{"compound": "aqueous cleavage of the Si-Si bond of Si(OSiH3)2(SiH3)-SiH3 (a cluster model of silicon under its native oxide) by F⁻", "system": "3 extra explicit H2O, [etchant] = 1 M, associative pathway", "method": "r2SCAN-D4/SMD//B3LYP-D4", "remark": "this method missed its lab check; rough, as its top isn't a saddle", "activation free energy at 25 °C (largest rise from the reactants or any earlier minimum) [kJ/mol]": 70.7, "log10(k_Eyring/s⁻¹) per bond at 25 °C with 1 mol/L etchant": 0.4}
{"compound": "InAl7N8", "space_group": "Cm", "system": "Ti on In's site, an ordered alloy", "method": "DD-RSH-CAM", "remark": "a further charge may be stable; this method missed its lab check", "maximum stable charge state [e]": 1, "lowest charge state that is stable [e]": 0.00}